Simulation summary

| Formula | Symmetry | Method | Elastic constant (C45) [GPa] | Elastic constant (C46) [GPa] | Elastic constant (C56) [GPa] |
|---|---|---|---|---|---|
| C20H24N2O6S2 | P-1 | r²SCAN+rVV10 | 3.1 | 1.1 | -0.9 |